{"formula": "InGaZnO4 quenched into the amorphous state at 3 K ps⁻¹", "case": "In atom (bonded to 7 O; to 6 O without the defect; 3.64 Å from the defect) at an O vacancy holding one H (charge +1; as H on metal; the missing O was bonded to 2 Ga and 1 Zn; nearest metals Ga at 1.7 Å, Zn at 1.8 Å, Ga at 2.1 Å, Zn at 3.6 Å and In at 3.6 Å)", "xc": "r²SCAN", "remark": "such values missed their lab check, which had only other elements; a learned potential made the glass; includes a lasting rearrangement of the glass", "nuclear quadrupole interaction constant C_Q(¹¹⁵In) [MHz]": -79, "ηQ": 0.79}
{"formula": "amorphous oxide with a metal composition of In:Ga:Zn = 2:2:1", "case": "In atom (bonded to 6 O at 2.09 to 2.43 Å), no defects, quench #2", "xc": "HSE06 on r2SCAN geometries", "remark": "such values missed their lab check, which had only other elements; a learned potential made the glass; the sign means little, as η is near 1", "nuclear quadrupole interaction constant C_Q(¹¹⁵In) [MHz]": 181}
{"formula": "amorphous oxide with a metal composition of In:Ga:Zn = 2:1:1", "case": "In atom (bonded to 6 O at 2.14 to 2.34 Å), no defects, quench #6", "xc": "r2SCAN with semicore states", "remark": "such values missed their lab check, which had only other elements; a learned potential made the glass", "nuclear quadrupole interaction constant C_Q(¹¹⁵In) [MHz]": 183}
{"formula": "amorphous oxide with a metal composition of In:Ga:Zn = 4:2:3", "case": "In atom (with a share of the trapped electrons; neighbours O at 2.07, 2.21, 2.31 and 2.37 Å; nearest metal In at 2.75 Å; 5.71 Å from the defect) at interstitial H (charge -1; as a hydroxyl; nearest metals In at 2.6 Å, In at 2.7 Å, In at 3.0 Å, Zn at 3.0 Å and In at 3.2 Å)", "xc": "HSE06 on r2SCAN geometries", "remark": "such values missed their lab check, which had only other elements; a learned potential made the glass; metals trap two of the electrons, and in HSE06 such forms are almost never as stable as charge +1", "nuclear quadrupole interaction constant C_Q(¹¹⁵In) [MHz]": -346, "ηQ": 0.28}
{"formula": "In2O3 (amorphous)", "case": "In atom (bonded to 5 O at 2.09 to 2.32 Å), no defects, quench #2", "xc": "r²SCAN", "remark": "such values missed their lab check, which had only other elements; a learned potential made the glass", "nuclear quadrupole interaction constant C_Q(¹¹⁵In) [MHz]": 240, "ηQ": 0.84}
{"formula": "amorphous In-Ga mixed oxide with a molar In-to-Ga ratio of 1:1", "case": "In atom (bonded to 7 O; to 6 O without the defect; 3.21 Å from the defect) at interstitial H (charge +1; as a hydroxyl; nearest metals Ga at 2.4 Å, In at 2.7 Å, Ga at 3.0 Å, Ga at 3.0 Å and In at 3.1 Å)", "xc": "LAK on r2SCAN geometries", "remark": "such values missed their lab check, which had only other elements; a learned potential made the glass", "nuclear quadrupole interaction constant C_Q(¹¹⁵In) [MHz]": -181}
{"formula": "amorphous In-Ga-Zn oxide (In:Ga:Zn = 3:1:2)", "case": "In atom (bonded to 4 O; to 5 O without the defect; 3.52 Å from the defect) at an O vacancy (charge +2; the missing O was bonded to 2 In and 1 Ga; nearest metals Ga at 2.4 Å, In at 2.6 Å, Ga at 3.2 Å, In at 3.3 Å and Zn at 3.4 Å)", "xc": "LAK on r2SCAN geometries", "remark": "such values missed their lab check, which had only other elements; a learned potential made the glass", "nuclear quadrupole interaction constant C_Q(¹¹⁵In) [MHz]": -285}
{"formula": "amorphous In-Ga-Zn oxide (In:Ga:Zn = 3:1:1)", "case": "In atom (bonded to 5 O at 2.06 to 2.32 Å), defect-free, quenched sample 1", "xc": "LAK on r2SCAN geometries", "remark": "such values missed their lab check, which had only other elements; a learned potential made the glass; the sign means little, as η is near 1", "nuclear quadrupole interaction constant C_Q(¹¹⁵In) [MHz]": -207}
{"formula": "amorphous In-Ga oxide (In:Ga = 2:1)", "case": "In atom (bonded to 6 O; 3.95 Å from the defect) at an O vacancy holding one H (charge -1; as H on metal; the missing O was bonded to 2 In and 1 Ga; nearest metals In at 1.4 Å, In at 1.9 Å, Ga at 2.2 Å, In at 3.4 Å and In at 3.4 Å)", "xc": "LAK on r2SCAN geometries", "remark": "such values missed their lab check, which had only other elements; a learned potential made the glass; metals trap two of the electrons, and in HSE06 such forms are almost never as stable as charge +1; the sign means little, as η is near 1", "nuclear quadrupole interaction constant C_Q(¹¹⁵In) [MHz]": 182}
{"formula": "amorphous oxide with a metal composition of In:Ga:Zn = 4:1:1", "case": "In atom (bonded to 5 O; 3.53 Å from the defect) at an O vacancy holding one H (charge +1; as H on metal; the missing O was bonded to 2 In and 1 Ga; nearest metals In at 2.0 Å, In at 2.2 Å, Ga at 2.9 Å, In at 3.3 Å and In at 3.9 Å)", "xc": "HSE06 on r2SCAN geometries", "remark": "such values missed their lab check, which had only other elements; a learned potential made the glass; includes a lasting rearrangement of the glass", "nuclear quadrupole interaction constant C_Q(¹¹⁵In) [MHz]": 268}
{"formula": "amorphous oxide with a metal composition of In:Ga:Zn = 1:2:1", "case": "In atom (bonded to 5 O; 2.49 Å from the defect) at interstitial H (charge +1; as a hydroxyl; nearest metals In at 2.5 Å, Ga at 2.5 Å, In at 2.6 Å, Ga at 3.0 Å and Ga at 3.0 Å)", "xc": "LAK on r2SCAN geometries", "remark": "such values missed their lab check, which had only other elements; a learned potential made the glass; includes a lasting rearrangement of the glass", "nuclear quadrupole interaction constant C_Q(¹¹⁵In) [MHz]": -212}
{"formula": "amorphous oxide with a metal composition of In:Ga:Zn = 1:3:2", "case": "In atom (bonded to 6 O; to 5 O without the defect; 2.89 Å from the defect) at interstitial H (charge +1; as a hydroxyl; nearest metals Ga at 2.5 Å, Ga at 2.6 Å, In at 2.9 Å, In at 3.3 Å and Zn at 3.5 Å)", "xc": "HSE06 on r2SCAN geometries", "remark": "such values missed their lab check, which had only other elements; a learned potential made the glass", "nuclear quadrupole interaction constant C_Q(¹¹⁵In) [MHz]": -272}
{"formula": "amorphous oxide with a metal composition of In:Ga:Zn = 2:3:1", "case": "In atom (bonded to 6 O at 2.08 to 2.28 Å), no defects, quench #2", "xc": "HSE06 on r2SCAN geometries", "remark": "such values missed their lab check, which had only other elements; a learned potential made the glass", "nuclear quadrupole interaction constant C_Q(¹¹⁵In) [MHz]": 198}